DFT results

With r²SCAN, we obtain for Sr$_{2}$MgAu$_{4}$In$_{3}$ (P$\bar{4}$m2) a density of states at the Fermi level with spin-orbit coupling of 0.53 per eV per atom.
With r²SCAN+rVV10, we obtain for AuSnSe (Pnma) a density of states at the Fermi level with spin-orbit coupling of 0.30 per eV per atom.
With r²SCAN+rVV10, we obtain for Tl3Au2Br7 (I4/mmm) a density of states at the Fermi level with spin-orbit coupling of 0.13 per eV per atom.
With r²SCAN, we obtain for YAu3Ga2 (C2/m) a density of states at the Fermi level with spin-orbit coupling of 0.35 per eV per atom.
With r²SCAN, we obtain for Cu$_{12}$Au$_{3}$Zn (P4/mmm) a density of states at the Fermi level with spin-orbit coupling of 0.28 per eV per atom.
With r²SCAN, we obtain for Fe2Pd3Au3 (Pmmm) a density of states at the Fermi level with spin-orbit coupling of 0.37 per eV per atom.
Calculations on Ce$_{2}$OsPt$_{3}$Si$_{4}$ (P$\bar{4}$m2) with r²SCAN yield a density of states at the Fermi level with spin-orbit coupling of 0.46 per eV per atom.
Calculations on CrPd$_{9}$Sn$_{2}$ (P4/mmm) with r²SCAN yield a density of states at the Fermi level with spin-orbit coupling of 0.69 per eV per atom.
With r²SCAN, we obtain for Pt$_{3}$Cu$_{2}$ (P$\bar{3}$m1) a density of states at the Fermi level with spin-orbit coupling of 0.71 per eV per atom and an E$_{coh}$ (SOC) of 4.77 eV per atom.
With r²SCAN, we obtain for RhPt$_{3}$Sb$_{4}$ (P2/m) a density of states at the Fermi level with spin-orbit coupling of 0.41 per eV per atom.
With r²SCAN, we obtain for Nb$_{5}$Ru$_{6}$Sb (Immm) a density of states at the Fermi level with spin-orbit coupling of 0.68 per eV per atom.
Calculations on BaSrHg2Pb2 (P3m1) with r²SCAN yield a density of states at the Fermi level with spin-orbit coupling of 0.13 per eV per atom.